Q: What does r²SCAN give for an In atom (bonded to 5 O; 3.66 Å from the defect) at an O vacancy holding two H (charge +2; as one H on metal and a hydroxyl; the missing O was bonded to 2 Ga and 1 Zn; nearest metals Ga at 1.7 Å, Zn at 2.1 Å, Ga at 2.9 Å, Ga at 3.1 Å and Zn at 3.3 Å) in amorphous indium gallium zinc oxide with an atomic ratio of In:Ga:Zn = 1:2:1 (remark: not checked against measurements; a learned potential made the glass; includes a lasting rearrangement of the glass; without the cell's charged background, about 0.2 eV higher per unit of positive charge; with the core hole its sign may differ)?
A: The initial-state In 1s core-level binding energy shift relative to the In average in the defect-free film is 0.06 eV and the initial-state ΔBE(In 1s) vs. the same atom without the defect is -0.02 eV.

Task: estimate the r2SCAN+rVV10 result for the reaction O-ZrCl3* + H2O → O-ZrCl2(OH)* + HCl (co-reactant's ligand exchange; following O-H* + ZrCl4 → O-ZrCl3* + HCl; the grafted Zr is bonded to one O and one OH of the surface) on amorphous HfO2 with 6.7 OH per nm² (1.19 nm² cell) (remark: includes a rearrangement of the surface; one patch of a glass that a learned potential made).
Answer: ZPE correction to the pre-reaction adsorption energy 0.12 eV

Task: estimate the PBE0-D3(BJ) on r2SCAN+rVV10 geometries result for the reaction In-O + H2 → In-H + H-O of one molecule with one In-O bond in InGaZnO4 glass (one site picked for a low TS, d(In–O) = 2.09 Å, CN(attacked In) = 5 O, CN(leaving O) = 1 Zn + 2 In, angles to the bond at O = 93°, 132°) (remark: a learned potential made the glass).
Answer: calculated HOMO–LUMO gap at Γ of the initial molecule-free cell 3.42 eV and calculated supercell band gap at Γ with the unreacted molecule nearby 3.38 eV

Task: estimate the ωB97X-D3(BJ) result for the gas-phase adduct of Nb(NH2)3F2 with NH3 preceding protonolysis to Nb(NH2)4F and HF (multiplicity = 1).
Answer: Nb-F internuclear distance for the bond broken in going from reactants to products 1.94 angstrom, Mayer bond order of the Nb–F bond broken in the reaction 0.81, H-N internuclear distance for the bond broken in going from reactants to products 1.02 angstrom, Mayer bond order of the H–N bond broken in the reaction 0.96, Nb–N distance (bond formed in the reaction) 2.38 angstrom and Mayer bond order of the Nb–N bond formed in the reaction 0.35

Q: What does optB88-vdW//rev-vdW-DF2 give for the reaction Ir(hfac)(CO)2* → Ir(hfac)(CO)* + CO* on Ir(111) precovered with 6.2 CH3 per nm² (1.61 nm² cell, hfac: hexafluoroacetylacetonate) (remark: the same calculation in rev-vdW-DF2 missed its lab check on clean surfaces' barriers)?
A: The barrier height from the adsorbed reactant to the transition state is 0.28 eV, the ETS relative to the gas-phase reactant is -1.52 eV and the ETS(covered) − ETS(clean), both relative to the gas phase is 1.02 eV.

Task: estimate the r2SCAN+rVV10 result for antipolar Pbca ZrO2 co-doped with 6.25% V on the cation sublattice and 3.12% N on the anion sublattice (relaxed lattice parameters and positions (zero stress), one Zr30V2O62N2 SQS, no configurational averaging).
Answer: effective coordination number of nitrogen 1.0 and mean bond distance of N to its bonded neighbours 1.622 angstrom

Q: What does LAK ΔSCF on r2SCAN geometries give for the metal atom (of those within 4 Å) whose 1s level changes most at interstitial H (charge +1) in amorphous indium gallium zinc oxide with an atomic ratio of In:Ga:Zn = 3:2:1 (remark: not checked against measurements; a learned potential made the glass; without the cell's charged background, about 0.2 eV higher per unit of positive charge; some sites include a lasting rearrangement of the glass)?
A: The average Ga 2p binding energy shift for 16 sites occupied by Ga, with respect to the Ga average in the defect-free film is 0.20 eV, the lowest Ga 2p binding energy shift among 16 Ga sites with respect to the Ga average in the defect-free film is -0.38 eV, the Ga 2p core-level shift (CLS) from the mean Ga 2p BE of the defect-free film, maximum across the 16 sites that are Ga is 0.64 eV, the Ga 2p ⟨ΔEb⟩ over the 12 sites with bonds to 4 O (zero at the mean Ga binding energy of the film without defects) is 0.21 eV, the Ga 2p ⟨ΔEb⟩ over the 4 sites with bonds to 5 O (zero at the mean Ga binding energy of the film without defects) is 0.15 eV and the average In 3d binding energy shift for 12 sites occupied by In, with respect to the In average in the defect-free film is 0.23 eV.

Task: estimate the PBEsol on HSE06 geometries result for Ir_Zr in monoclinic ZrO2 (P2_1/c, #14) (charge +3, spin 2, about C1 symmetry, nucleus: O with 1 Ir at 1.92 Å and 2 Zr at 2.15 to 2.16 Å, 1.92 Å from the atom with the most spin) (remark: not a gapped ground state in this method).
Answer: a_iso(¹⁷O) -1.69 MHz, ¹⁷O dipolar hyperfine coupling T (A∥ = a_iso + 2T) -4.43 MHz, e²qQ/h for ¹⁷O -4.33 MHz and Voronoi spin population of the atom 0.158 electrons

Q: What does r²SCAN give for an O atom (bonded to 1 In and 2 Ga; 2.84 Å from the defect) at an O vacancy (charge +2; the missing O was bonded to 3 Ga; nearest metals Ga at 1.9 Å, Ga at 2.2 Å, Ga at 2.6 Å, In at 2.8 Å and Ga at 3.1 Å) in In-Ga-O in the amorphous phase (In:Ga at. ratio 1:2) (remark: such values missed their lab check; a learned potential made the glass; includes a lasting rearrangement of the glass; the sign means little, as η is near 1)?
A: The ¹⁷O quadrupole coupling constant (C_Q) is 5.13 MHz and the quadrupole asymmetry parameter η is 0.94.

Task: estimate the HSE result for one added water molecule, intact or split into two hydroxyls, in amorphous Ga-Zn oxide (Ga:Zn = 1:1) (at a site beside a void where it rests at charge 0 as two hydroxyls, with O bonded to Ga at 1.92 Å, Zn at 2.12 Å, and O bonded to Zn at 2.07 Å, Zn at 2.13 Å, Zn at 2.20 Å, Fermi level at the conduction band minimum, against water vapour) (remark: a learned potential made the glass; not checked against measurements, and a related check on crystals missed; without dispersion; one site in one model; includes a lasting rearrangement of the glass).
Answer: E_form, charge state 0 -1.22 eV

Q: What does LDA give for a bilayer of MoSiGeN4 (N-Si-N-Mo-N-Ge-N from the bottom) in AbBcBbA BaAcAaB stacking (stacking sequence read from the bottom up, capital letters denote anions) (remark: not checked against measurements)?
A: The energy of the valence band top measured from the vacuum level above is -5.894 eV and the CB edge position vs. top vacuum level is -5.169 eV.

Task: estimate the r2SCAN+rVV10 result for the reaction La* + 3 Hacnac(g) → La vacancy holding 3 H + La(acnac)3(g) (acnac = 4-iminopent-2-en-2-olate) at a top La atom (originally bonded to 6 O) on bare (0001) surface of hexagonal La2O3 (in-plane supercell area: 1.20 nm2) (remark: this method missed its lab check on which materials etch).
Answer: overall reaction energy per atom removed -0.65 eV